Calculated properties

[DFT-LDA] GaInSe3 [Cmc21, orthorhombic]: electron effective mass = 0.10 m_0
[optB88-vdW] BiCa2MgSb [Cmc21, orthorhombic]: electron effective mass = 0.28 m_0
[r2SCAN+D3(BJ)] AlS (aluminum monosulfide) [C2/m, monoclinic] (remark: doubtful): electron effective mass = 0.48 m_0
[GGA-PBEsol] H6MnNa2 [Fm-3m, cubic]: electron effective mass = 1.60 m_0
[r2SCAN+SOC] Hg2MgSSe2 [Cmc21, orthorhombic]: electron effective mass = 0.10 m_0
[rVV10] GeSSe [Pccm]: electron effective mass = 0.50 m_0
[HSE06+D3] SSb2Se2 [R3m, rhombohedral]: electron effective mass = 0.19 m_0
[TASK] H2S2SeTh2 [R-3m, rhombohedral], two-dimensional structure, 3-layer slab: electron effective mass = 0.83 m_0
[r2SCAN+rVV10+SOC] Hf2SSe5Sn [Cm, monoclinic] (remark: doubtful: the gap is so narrow that the bands may be inverted): electron effective mass = 0.45 m_0
[r2SCAN+rVV10] Br2CoCrS2 [P21/m, monoclinic]: electron effective mass = 0.68 m_0
[r2SCAN+D3(BJ)-ATM] GeAs2 [Pbam]: electron effective mass = 0.18 m_0
[PBEsol+D3(BJ)] Al2GaS3 [C2/m, monoclinic]: electron effective mass = 0.73 m_0
[GGA-PBEsol] Cs2I6Th [P-3m1, trigonal] (remark: doubtful): electron effective mass = 1.48 m_0
[rev-vdW-DF2] Cl2NbSe2 [P-1, triclinic]: electron effective mass = 1.22 m_0
[HSEsol] H2ILa [R-3m, rhombohedral], two-dimensional structure, 1-layer: electron effective mass = 1.03 m_0
[GGA-PBEsol] KLiZnTe2 [C2/m]: electron effective mass = 0.18 m_0